Task: estimate the r2SCAN+rVV10 result for MnK$_{2}$Te$_{2}$ (Ibam).
Answer: maximum phonon frequency 207 cm⁻¹, highest longitudinal-optic mode frequency at the Brillouin zone centre 207 cm⁻¹, phonon band center 107 cm⁻¹, first-moment Debye temperature 205 K, maximum phonon gap 23 cm⁻¹ and zero-point vibrational energy (ZPVE) 19.9 meV/atom

Q: What does r2SCAN+rVV10 give for Zr(HPO3)2 (P-3m1)?
A: The calculated minimum direct energy gap is 4.85 eV.

Task: estimate the r2SCAN and r2SCAN+rVV10 result for GaCuTeSe (Cc).
Answer: largest ω$_{LO}$ among the polar modes 251 cm⁻¹

Task: estimate the r2SCAN+U result for CaNi3(CO3)4 (R32).
Answer: phonon free energy at 50 K 106 meV/atom, phonon free energy at 100 K 105 meV/atom, phonon free energy at 200 K 97 meV/atom, phonon free energy at 298 K 84 meV/atom, phonon free energy at 600 K 14 meV/atom and phonon free energy at 1000 K -127 meV/atom

Task: estimate the r2SCAN+U and HSE06 result for MoY$_{2}$CaO$_{6}$ (P1) (remark: signs depend on the cell's orientation).
Answer: piezoelectric modulus e$_{11}$ -0.07 C/m2, piezoelectric modulus e$_{12}$ 0.32 C/m2, piezoelectric modulus e$_{13}$ 0.01 C/m2, piezoelectric modulus e$_{14}$ 0.13 C/m2, piezoelectric modulus e$_{15}$ -0.19 C/m2 and piezoelectric modulus e$_{16}$ 0.04 C/m2

Q: What does r2SCAN + SOC give for free holes in antimony trisulfide (R-3m) (remark: The undoped crystal's own electrons and holes change the coefficient by 10 μV/K or more up to 10¹⁸ per cm³ at 600 K and up to 10¹⁹ at 900 K, and the second set's often at heavier doping and lower temperature too. Those values hang on the gap, and on giving electrons and holes the same relaxation time. r2SCAN usually makes a gap too narrow. HSE06 gives these bands a gap of 0.70 eV)?
A: The Seebeck coefficient α for a doping density of 1e+18/cm³ at room temperature is 518 μV/K, the Seebeck coefficient α for a doping density of 1e+19/cm³ at room temperature is 331 μV/K, the Seebeck coefficient α for a doping density of 1e+20/cm³ at room temperature is 182 μV/K and the Seebeck coefficient α for a doping density of 1e+21/cm³ at room temperature is 71 μV/K.

Task: estimate the r2SCAN + SOC result for electrons in the conduction band of C$_{2}$H$_{6}$BiN$_{9}$OS (P-1).
Answer: Seebeck coefficient α for a doping density of 1e+18/cm³ at room temperature -692 μV/K, Seebeck coefficient α for a doping density of 1e+19/cm³ at room temperature -493 μV/K, Seebeck coefficient α for a doping density of 1e+20/cm³ at room temperature -294 μV/K and Seebeck coefficient α for a doping density of 1e+21/cm³ at room temperature -89 μV/K

Task: estimate the r2SCAN + SOC result for free holes in strontium orthovanadate (R-3m).
Answer: Seebeck coefficient α for a doping density of 1e+18/cm³ at room temperature 770 μV/K, Seebeck coefficient α for a doping density of 1e+19/cm³ at room temperature 571 μV/K, Seebeck coefficient α for a doping density of 1e+20/cm³ at room temperature 374 μV/K and Seebeck coefficient α for a doping density of 1e+21/cm³ at room temperature 182 μV/K

Q: What does r2SCAN+rVV10 give for gallium(III) sulfide (I4$_{1}$md)?
A: The Ga–S nearest-neighbor distance is 2.22 Å.

Task: estimate the r2SCAN+rVV10 result for MgSn4Te5 (R-3m) (at 300 K) (remark: These force constants put the top of the spectrum at 202 cm⁻¹, where frozen waves give 222, so the fit is doubtful).
Answer: 100 × F$_{cubic}$/F$_{harmonic}$ at classical thermal displacements 26, four-phonon percentage of the total scattering rate of heat-carrying phonons 18 and 100 × κ$_{C}$/(κ$_{P}$ + κ$_{C}$) 35

Task: estimate the DFT-r2SCAN result for AlCd$_{2}$AgTe$_{4}$ (I-42m).
Answer: powder SHG coefficient 47.5 pm/V, d$_{max}$ for E(2ω) ∥ E(ω) 64.9 pm/V and Miller's ratio 0.170 pm/V

Task: estimate the r2SCAN+rVV10 result for HfGeTe (P4/nmm).
Answer: avg. on-site spring constant k of Hf 169 N/m, avg. on-site spring constant k of Ge 121 N/m and avg. on-site spring constant k of Te 145 N/m

Q: What does DFT-r2SCAN give for zirconium oxysulfide (P2$_{1}$3)?
A: The phonon free energy at 50 K is 56 meV/atom, the phonon free energy at 100 K is 55 meV/atom, the phonon free energy at 200 K is 45 meV/atom, the phonon free energy at 298 K is 27 meV/atom, the phonon free energy at 600 K is -65 meV/atom and the phonon free energy at 1000 K is -245 meV/atom.

Task: estimate the DFT-r2SCAN result for TiNd$_{2}$O$_{5}$ (Pnma).
Answer: √⟨u_a²⟩ of O at 298 K 0.084 Å, √⟨u_b²⟩ of O at 298 K 0.074 Å and u$_{rms}$,∥c(O, 298 K) 0.089 Å

Q: What does DFT-r2SCAN give for SrPtWO6 (P312) (at 600 K)?
A: The wavenumber below which vibrational modes carry 50% of the heat current is 54 cm⁻¹ and the wavenumber below which vibrational modes carry 90% of the heat current is 145 cm⁻¹.

Q: What does HSE06 + SOC give for SnCuBiS$_{4}$ (Imma)?
A: The a-axis electrical conductivity per relaxation time σ/τ of the undoped material at room temperature is 0.011 ×10¹⁸ per Ω m s, the a-axis electrical conductivity per relaxation time σ/τ of the undoped material at 600 K is 0.48 ×10¹⁸ per Ω m s, the a-axis electrical conductivity per relaxation time σ/τ of the undoped material at 900 K is 2.0 ×10¹⁸ per Ω m s, the σ$_{b}$/τ (undoped, 300 K) is 0.0076 ×10¹⁸ per Ω m s, the σ$_{b}$/τ (undoped, 600 K) is 0.35 ×10¹⁸ per Ω m s and the σ$_{b}$/τ (undoped, 900 K) is 1.5 ×10¹⁸ per Ω m s.